With PBEsol+DMFT, we obtain for Fe-site Mn (MnFe) (site 2 of 2) in CuFe3Pt4 (P4/mmm, No. 123) (with 16.7% manganese) a highest long-lived on-site d-electron moment in the paramagnetic (PM) phase of 3.588 μ_B and a maximum instantaneous local moment of a d shell of 3.755 μ_B.
Calculations on S4V5 (I4/m, No. 87) with PBEsol+DMFT yield a highest long-lived on-site d-electron moment in the paramagnetic (PM) phase of 0.237 μ_B and a maximum instantaneous local moment of a d shell of 1.858 μ_B.
Calculations on Mn2InTaO6 (R3) with PBEsol+DMFT yield a highest long-lived on-site d-electron moment in the paramagnetic (PM) phase of 4.835 μ_B and a maximum instantaneous local moment of a d shell of 4.852 μ_B.
With PBEsol+DMFT, we obtain for CdI2-type Br2Co a highest long-lived on-site d-electron moment in the paramagnetic (PM) phase of 2.887 μ_B and a maximum instantaneous local moment of a d shell of 2.908 μ_B.